DFT results

monoclinic hafnium dioxide (P2_1/c), complex of a Si atom occupying a Hf lattice site and a W atom occupying a Hf lattice site (SiHf–WHf), charge +1, spin 1/2, about C1 symmetry, nucleus: Hf with 7 O at 2.06 to 2.28 Å, 3.43 Å from the atom with the most spin | HSE06 (remark: hardly checked against measurements for such a metal; the isotropic part lacks core polarization) | principal ¹⁷⁷Hf hyperfine value (smallest in size): 23.8 MHz | principal ¹⁷⁷Hf hyperfine value (middle in size): 24.9 MHz | principal ¹⁷⁷Hf hyperfine value (largest in size): 26.4 MHz